Calculated properties

Sn3TaS4Se4 [Pm], 2D sheet, layer count 1 by rVV10 (remark: doubtful) -> work function 5.67 eV
Sr2ZnTe2F2 [P-4m2], Co substituting for Zn, 1 in 4 by r2SCAN+rVV10 -> net spin moment of the cell 3 μB, largest spin moment on one atom 2.361 μB